Calculated properties

1. MgO [Fm-3m], +3.38% shear strain between [001] and [110]: HSE06@PBE computed minimum direct band gap 6.334 eV [measured: unstrained MgO (Fm-3m): band gap = 7.7 eV (approximate)]